Si-O bond breaking by acid hydrolysis (H₃O⁺, aqueous) in the Si(OSiH₃)F₂-OSiH₃ cluster model of SiO₂, 1 further explicit water, etchant at 1 mol/L, an alternative to the lowest path found, associative path / LC-ωPBE-D3(BJ)/SMD//B3LYP-D4 (remark: this method missed its lab check; with so few waters the barrier may be far off) / overall free-energy barrier ΔG‡ (25 °C, largest climb from the reactants or any earlier minimum) 109.9 kJ/mol
the aqueous oxidation of the Zn-S bond of Zn(OH)(H2O)2-SH (a cluster model of ZnS) by Br2, 3 further explicit waters, etchant at 1 mol/L, multistep oxidation / LC-ωPBE-D3(BJ)/SMD//B3LYP-D4 (remark: this method missed its lab check; the metal has fewer neighbors than in many solids, so may react far more easily than its film; the metal may hold too few waters; ωB97M-V's barriers on metals are below measured ones) / overall free-energy barrier ΔG‡ (25 °C, largest climb from the reactants or any earlier minimum) 53.1 kJ/mol / log10 of the per-bond transition state theory rate in s⁻¹ at 25 °C in 1 M etchant 3.5
the aqueous cleavage of the Si-Si bond of SiH-Si at a corner of a ten-atom cage cut from silicon and capped with H, as on a (111) face (a cluster model of silicon) by water (helped by NH3), 3 further explicit waters, etchant at 1 mol/L, direct path with no adduct / ωB97M-V/C-PCM//B3LYP-D4 (remark: this method missed its lab check) / overall free-energy barrier ΔG‡ (25 °C, largest climb from the reactants or any earlier minimum) 90.6 kJ/mol / log10 of the per-bond transition state theory rate in s⁻¹ at 25 °C in 1 M etchant -3.1
Si–Br bond rupture by F⁻(aq) in the post-halogen-etch silicon model cluster Si(SiH₃)₃–Br, no further explicit waters, etchant at 1 mol/L, direct path with no adduct / ωB97M-V/SMD//B3LYP-D4 (remark: this method missed its lab check; rough, as its top isn't a saddle; with so few waters the barrier may be far off) / overall free-energy barrier ΔG‡ (25 °C, largest climb from the reactants or any earlier minimum) 19.2 kJ/mol / log10 of the per-bond transition state theory rate in s⁻¹ at 25 °C in 1 M etchant 9.4 / log10 of the bimolecular Eyring rate constant per bond (L mol⁻¹ s⁻¹, 25 °C, dilute limit) 9.4
aqueous oxidation of the Si-P bond of Si(OH)3-PH2 (a cluster model of phosphorus-doped silicon) by HO2⁻, 3 further explicit waters, etchant at 1 mol/L, an alternative to the lowest path found, multistep oxidation / DLPNO-CCSD(T)/CBS//B3LYP-D4 plus ωB97M-V/SMD solvation (remark: this method missed its lab check) / overall free-energy barrier ΔG‡ (25 °C, largest climb from the reactants or any earlier minimum) 41.3 kJ/mol
aqueous cleavage of the Si-H bond of Si-H at a corner of a ten-atom cage cut from silicon and capped with H, as on a (111) face (a cluster model of silicon) by HF2⁻ with NH4⁺, 3 further explicit waters, etchant at 1 mol/L, its parts already together, direct path with no adduct / ωB97M-V/C-PCM//B3LYP-D4 (remark: this method missed its lab check) / overall free-energy barrier ΔG‡ (25 °C, largest climb from the reactants or any earlier minimum) 133.4 kJ/mol / log10 of the pseudo-first-order Eyring rate constant per bond in s⁻¹ at 25 °C and 1 mol/L preassociated etchant -10.6
cleavage of the Ge-N bond by aqueous F⁻ in the GeF₃-NHGe(OH)₃ cluster model of an oxidized Ge nitride surface, 3 further explicit waters, etchant at 1 mol/L, an alternative to the lowest path found, associative path / PBE0-D3(BJ)/SMD//B3LYP-D4 (remark: this method missed its lab check) / overall free-energy barrier ΔG‡ (25 °C, largest climb from the reactants or any earlier minimum) 47.1 kJ/mol
aqueous cleavage of the Si-As bond of SiH2(OH)-AsH2 (a cluster model of arsenic-doped silicon) by water (helped by NH3), 3 further explicit waters, etchant at 1 mol/L, an alternative to the lowest path found, associative path / PBE0-D3(BJ)/SMD//B3LYP-D4 (remark: this method missed its lab check) / overall free-energy barrier ΔG‡ (25 °C, largest climb from the reactants or any earlier minimum) 53.9 kJ/mol
reaction of the HF₂⁻ anion with SiF₃–NHSi(CH₃)₃ (model compound for SiCN) that cleaves the Si–N linkage in water, 3 further explicit waters, etchant at 1 mol/L, an alternative to the lowest path found, associative path / PBE0-D3(BJ)/SMD//B3LYP-D4 (remark: this method missed its lab check; rough, as a constrained structure stands in for a saddle; ωB97M-V's Si-N barriers are far below those from measured etch rates) / overall free-energy barrier ΔG‡ (25 °C, largest climb from the reactants or any earlier minimum) 32.8 kJ/mol
the aqueous cleavage of the Si-Si bond of SiF3-SiH2PH2 (a cluster model of phosphorus-doped silicon) by HF2⁻, 3 further explicit waters, etchant at 1 mol/L, an alternative to the lowest path found, associative path / DLPNO-CCSD(T)/CBS//B3LYP-D4 plus ωB97M-V/SMD solvation (remark: this method missed its lab check; rough, as a constrained structure stands in for a saddle) / overall free-energy barrier ΔG‡ (25 °C, largest climb from the reactants or any earlier minimum) 61.7 kJ/mol
aqueous reaction of H₃PO₄ with Sn(OH)₃-NHSn(OH)₃ (a model cluster for the oxidised surface of tin nitride) that breaks the Sn–N bond, 3 further explicit waters, etchant at 1 mol/L, a path on which the metal first binds the new group / r2SCAN-D4/SMD//B3LYP-D4 (remark: this method missed its lab check; rough, as its top isn't a saddle; the metal has fewer neighbors than in many solids, so may react far more easily than its film; the metal may hold too few waters; ωB97M-V's barriers on metals are below measured ones; forms with a further bridge, which can be much lower, were left out) / overall free-energy barrier ΔG‡ (25 °C, largest climb from the reactants or any earlier minimum) 72.3 kJ/mol / log10 of the per-bond transition state theory rate in s⁻¹ at 25 °C in 1 M etchant 0.1
the aqueous oxidation of the Si-Si bond of SiH2-Si on an edge of a ten-atom cage cut from silicon and capped with H, as on a (100) face (a cluster model of silicon) by H2SO5, 3 further explicit waters, etchant at 1 mol/L, its parts already together, one-step oxidation / ωB97M-V/SMD//B3LYP-D4 (remark: this method missed its lab check) / overall free-energy barrier ΔG‡ (25 °C, largest climb from the reactants or any earlier minimum) 142.8 kJ/mol / log10 of the pseudo-first-order Eyring rate constant per bond in s⁻¹ at 25 °C and 1 mol/L preassociated etchant -12.2
the aqueous oxidation of the Si-Si bond of SiH2(SiH3)-SiH3 (a cluster model of silicon) by HO2⁻, 4 further explicit waters, etchant at 1 mol/L, multistep oxidation / PBE0-D3(BJ)/SMD//B3LYP-D4 (remark: this method missed its lab check) / overall free-energy barrier ΔG‡ (25 °C, largest climb from the reactants or any earlier minimum) 50.8 kJ/mol / log10 of the per-bond transition state theory rate in s⁻¹ at 25 °C in 1 M etchant 3.9
reaction of the HF₂⁻ anion with Ti(OH)F₂–OTi(OH)₃ (model compound for TiO₂) that cleaves the Ti–O linkage in water, 3 further explicit waters, etchant at 1 mol/L, a path on which the metal first binds the new group / PBE0-D3(BJ)/SMD//B3LYP-D4 (remark: this method missed its lab check; the metal has fewer neighbors than in many solids, so may react far more easily than its film; the metal may hold too few waters; ωB97M-V's barriers on metals are below measured ones; forms with a further bridge, which can be much lower, were left out) / overall free-energy barrier ΔG‡ (25 °C, largest climb from the reactants or any earlier minimum) 58.2 kJ/mol / log10 of the per-bond transition state theory rate in s⁻¹ at 25 °C in 1 M etchant 2.6
Si-H bond of Si(SiH₃)₂F-H, a model cluster for silicon, oxidized by aqueous H₂O₂ in the presence of F⁻, 3 further explicit waters, etchant at 1 mol/L, its parts already together, multistep oxidation / ωB97M-V/C-PCM//B3LYP-D4 (remark: this method missed its lab check) / Gibbs free energy barrier at 25 °C (largest rise from the reactants or any preceding minimum, including off-path minima) 78.7 kJ/mol / log10 of the pseudo-first-order Eyring rate constant per bond in s⁻¹ at 25 °C and 1 mol/L preassociated etchant -1.0
the aqueous cleavage of the B-O bond of B(OH)2-OSi(OH)3 (a cluster model of borosilicate glass) by HF2⁻, no further explicit waters, etchant at 1 mol/L, associative path / PBE0-D3(BJ)/SMD//B3LYP-D4 (remark: this method missed its lab check; with so few waters the barrier may be far off) / overall free-energy barrier ΔG‡ (25 °C, largest climb from the reactants or any earlier minimum) 60.4 kJ/mol / log10 of the per-bond transition state theory rate in s⁻¹ at 25 °C in 1 M etchant 2.2
aqueous TaO(OH)₂-OTaO(OH)₂ + F⁻ reaction (Ta–O cleavage, Ta₂O₅ cluster model), no further explicit waters, etchant at 1 mol/L, a path on which the metal first binds the new group / ωB97M-V/SMD//B3LYP-D4 (remark: this method missed its lab check; the metal has fewer neighbors than in many solids, so may react far more easily than its film; the metal may hold too few waters; with so few waters the barrier may be far off; ωB97M-V's barriers on metals are below measured ones; forms with a further bridge, which can be much lower, were left out) / overall free-energy barrier ΔG‡ (25 °C, largest climb from the reactants or any earlier minimum) 82.9 kJ/mol / log10 of the per-bond transition state theory rate in s⁻¹ at 25 °C in 1 M etchant -1.7
the aqueous cleavage of the In-N bond of InCl2(H2O)-NHIn(OH)2(H2O) (a cluster model of InN) by water, 3 further explicit waters, in pure water, hydrolysis / r2SCAN-D4/SMD//B3LYP-D4 (remark: this method missed its lab check; the metal has fewer neighbors than in many solids, so may react far more easily than its film; the metal may hold too few waters; ωB97M-V's barriers on metals are below measured ones; forms with a further bridge, which can be much lower, were left out) / overall free-energy barrier ΔG‡ (25 °C, largest climb from the reactants or any earlier minimum) 59.5 kJ/mol / log10 of the per-bond transition state theory rate in s⁻¹ at 25 °C in pure H2O 2.4
GeH(GeH₃)(OH)-GeH₃ germanium cluster model with its Ge-Ge bond oxidized by H₂O₂ and HF in aqueous solution, 3 further explicit waters, etchant at 1 mol/L, its parts already together, multistep oxidation / LC-ωPBE-D3(BJ)/SMD//B3LYP-D4 (remark: this method missed its lab check; ωB97M-V's barriers for Ge and SiGe are far above those from measured etch rates) / overall free-energy barrier ΔG‡ (25 °C, largest climb from the reactants or any earlier minimum) 154.1 kJ/mol / log10 of the pseudo-first-order Eyring rate constant per bond in s⁻¹ at 25 °C and 1 mol/L preassociated etchant -14.2
Sc-O bond breaking by acid hydrolysis (H₃O⁺, aqueous) in the ScCl₂(H₂O)-OSc(OH)₂(H₂O) cluster model of Sc₂O₃, 3 further explicit waters, etchant at 1 mol/L, hydrolysis / PBE0-D3(BJ)/SMD//B3LYP-D4 (remark: this method missed its lab check; the metal has fewer neighbors than in many solids, so may react far more easily than its film; the metal may hold too few waters; ωB97M-V's barriers on metals are below measured ones; forms with a further bridge, which can be much lower, were left out) / overall free-energy barrier ΔG‡ (25 °C, largest climb from the reactants or any earlier minimum) 49.3 kJ/mol / log10 of the per-bond transition state theory rate in s⁻¹ at 25 °C in 1 M etchant 4.2
Ge–Si oxidation by HO₂⁻(aq) in SiGe modeled as the GeF₃-SiH₃ cluster, 3 further explicit waters, etchant at 1 mol/L, an alternative to the lowest path found, multistep oxidation / ωB97M-V/SMD//B3LYP-D4 (remark: this method missed its lab check; rough, as a constrained structure stands in for a saddle; ωB97M-V's barriers for Ge and SiGe are far above those from measured etch rates) / overall free-energy barrier ΔG‡ (25 °C, largest climb from the reactants or any earlier minimum) 158.5 kJ/mol
Si-N bond breaking by H2O (NH₃-assisted, aqueous, Si3N4 cluster model Si(OH)₂F-NHSiH₃), 3 further explicit waters, etchant at 1 mol/L, an alternative to the lowest path found, associative path / PBE0-D3(BJ)/SMD//B3LYP-D4 (remark: this method missed its lab check; a structure keeps a stray imaginary mode; ωB97M-V's Si-N barriers are far below those from measured etch rates) / overall free-energy barrier ΔG‡ (25 °C, largest climb from the reactants or any earlier minimum) 41.1 kJ/mol
the aqueous cleavage of the Si-Si bond of SiF3-SiF3 (a cluster model of silicon) by F⁻, 3 further explicit waters, etchant at 1 mol/L, associative path / ωB97M-V/SMD//B3LYP-D4 (remark: this method missed its lab check) / overall free-energy barrier ΔG‡ (25 °C, largest climb from the reactants or any earlier minimum) 42.9 kJ/mol / log10 of the per-bond transition state theory rate in s⁻¹ at 25 °C in 1 M etchant 5.3
aqueous Ge-H bond oxidation of GeH₃-H by H₂O₂ (with HCl), 3 further explicit waters, etchant at 1 mol/L, its parts already together, one-step oxidation / ωB97M-V/SMD//B3LYP-D4 (remark: this method missed its lab check; B3LYP-D4 and ωB97M-V disagree, so the saddle may be misplaced; probably too high, as this functional overestimates saddles with a long O-O bond; ωB97M-V's barriers for Ge and SiGe are far above those from measured etch rates) / overall free-energy barrier ΔG‡ (25 °C, largest climb from the reactants or any earlier minimum) 133.0 kJ/mol / log10 of the pseudo-first-order Eyring rate constant per bond in s⁻¹ at 25 °C and 1 mol/L preassociated etchant -10.5
the aqueous cleavage of the Si-O bond of SiF-O at a corner of the cage Si4O6, whose other corners bear H (a cluster model of SiO2) by water (helped by H3PO4), 3 further explicit waters, etchant at 1 mol/L, associative path / PBE0-D3(BJ)/SMD//B3LYP-D4 (remark: this method missed its lab check) / overall free-energy barrier ΔG‡ (25 °C, largest climb from the reactants or any earlier minimum) 36.2 kJ/mol / log10 of the per-bond transition state theory rate in s⁻¹ at 25 °C in 1 M etchant 6.5
aqueous-phase HF plus H₃O⁺ step cleaving the Ge-Ge bond of GeH(GeH₃)(OH)-GeH₃ (cluster representation of germanium), 3 further explicit waters, etchant at 1 mol/L, its parts already together, associative path / ωB97M-V/C-PCM//B3LYP-D4 (remark: this method missed its lab check; ωB97M-V's barriers for Ge and SiGe are far above those from measured etch rates) / overall free-energy barrier ΔG‡ (25 °C, largest climb from the reactants or any earlier minimum) 169.4 kJ/mol / log10 of the pseudo-first-order Eyring rate constant per bond in s⁻¹ at 25 °C and 1 mol/L preassociated etchant -16.9
aqueous cleavage of the Sn-O bond of Sn(OH)₃-OZn(OH)(H₂O)₂ (a cluster model of an oxide of In, Ga, Zn or Sn, such as IGZO or ITO) by HF, 3 further explicit waters, etchant at 1 mol/L, an alternative to the lowest path found, a path on which the metal first binds the new group / r2SCAN-D4/SMD//B3LYP-D4 (remark: this method missed its lab check; the metal has fewer neighbors than in many solids, so may react far more easily than its film; the metal may hold too few waters; ωB97M-V's barriers on metals are below measured ones; forms with a further bridge, which can be much lower, were left out) / overall free-energy barrier ΔG‡ (25 °C, largest climb from the reactants or any earlier minimum) 62.8 kJ/mol
scission of the boron–oxygen bond of B(OH)F-OSi(OH)₃, a cluster model of borosilicate glass, by OH⁻ accompanied by N(CH₃)₄⁺ in water, 3 further explicit waters, etchant at 1 mol/L, its parts already together, associative path / ωB97M-V/C-PCM//B3LYP-D4 (remark: this method missed its lab check) / overall free-energy barrier ΔG‡ (25 °C, largest climb from the reactants or any earlier minimum) 62.7 kJ/mol / log10 of the pseudo-first-order Eyring rate constant per bond in s⁻¹ at 25 °C and 1 mol/L preassociated etchant 1.8
the aqueous cleavage of the Si-O bond of Si(OH)3-OH by H3PO4, 2 further explicit waters, etchant at 1 mol/L, associative path / r2SCAN-D4/SMD//B3LYP-D4 (remark: this method missed its lab check) / overall free-energy barrier ΔG‡ (25 °C, largest climb from the reactants or any earlier minimum) 44.7 kJ/mol / log10 of the per-bond transition state theory rate in s⁻¹ at 25 °C in 1 M etchant 5.0
Si–N bond cleavage in Si(NH₂)₃-NH₂ (silicon nitride cluster model) via acid hydrolysis with aqueous H₃O⁺, no further explicit waters, etchant at 1 mol/L, an alternative to the lowest path found, associative path / r2SCAN-D4/SMD//B3LYP-D4 (remark: this method missed its lab check; with so few waters the barrier may be far off; ωB97M-V's Si-N barriers are far below those from measured etch rates) / overall free-energy barrier ΔG‡ (25 °C, largest climb from the reactants or any earlier minimum) 54.4 kJ/mol
aqueous cleavage of the Si-O bond of SiF3-OAl(OH)3⁻ (a cluster model of a silicate of Al) by HF with H3O⁺, 3 further explicit waters, etchant at 1 mol/L, its parts already together, associative path / ωB97M-V/SMD//B3LYP-D4 (remark: this method missed its lab check; the metal has fewer neighbors than in many solids, so may react far more easily than its film; the metal may hold too few waters; forms with a further bridge, which can be much lower, were left out) / overall free-energy barrier ΔG‡ (25 °C, largest climb from the reactants or any earlier minimum) 41.5 kJ/mol / log10 of the pseudo-first-order Eyring rate constant per bond in s⁻¹ at 25 °C and 1 mol/L preassociated etchant 5.5
reaction of the OH⁻ anion with In(NH₂)₂(NH₃)–NHIn(NH₂)₂(NH₃) (model compound for InN) that cleaves the In–N linkage in water, 3 further explicit waters, etchant at 1 mol/L, hydrolysis / ωB97M-V/C-PCM//B3LYP-D4 (remark: this method missed its lab check; the metal has fewer neighbors than in many solids, so may react far more easily than its film; the metal may hold too few waters; ωB97M-V's barriers on metals are below measured ones; forms with a further bridge, which can be much lower, were left out) / overall free-energy barrier ΔG‡ (25 °C, largest climb from the reactants or any earlier minimum) 41.3 kJ/mol / log10 of the per-bond transition state theory rate in s⁻¹ at 25 °C in 1 M etchant 5.6